Compound & Symmetry & Case & Functional & Remark & Total magnetic moment per atom [μB/atom] \\
\hline
Ti$_{2}$RuO$_{6}$ & P312 & - & TPSS & - & 0.22 \\
double perovskite PtNiLa$_{2}$O$_{6}$ & - & FM state & HSE06 & - & 0.20 \\
MgCu2ZnO4 & C2 & - & r²SCAN & doubtful & 0.16 \\
Co$_{3}$Rh & Imm2 & - & PBEsol & - & 1.38 \\
Pd$_{5}$VTe & P4/mmm & uniaxial strain ∥ [001]: +1.5% & r²SCAN & - & 0.00 \\
Co3Ga2Ge & Cmmm & spins ferromagnetic & BEEF-vdW & - & 0.25 \\
Ni$_{4}$Pd$_{4}$Fe & C2/m & - & HSE06 & - & 0.91 \\
Cr$_{3}$Se$_{4}$ & P$\bar{1}$ & under biaxial strain of +1.5% in the (001) plane & PBEsol & - & 0.00 \\
CrFrSe$_{2}$ & R$\bar{3}$m & - & MS2 & - & 0.75 \\
Co$_{2}$Fe$_{3}$Mn$_{2}$ & Cm & - & HSE12 & - & 2.77 \\
AlMn & Pm$\bar{3}$m & uniaxial strain ∥ [111]: -0.75% & WC & - & 0.93 \\
CuTlF$_{3}$ & Pm$\bar{3}$m & - & r²SCAN & - & 0.20 \\
Mn$_{2}$CdSSe$_{2}$ & Imm2 & - & r²SCAN & not the ground state & 1.67 \\
MoMnO$_{4}$ & P4/nbm & lattice parameters set to CaMoO$_{4}$ values & HSE06 & - & 0.83 \\
Ir$_{3}$Fe & Pm$\bar{3}$m & - & r²SCAN & - & 0.94 \\
ZnNi$_{6}$Mn & P4/mmm & - & N12 & - & 0.65 \\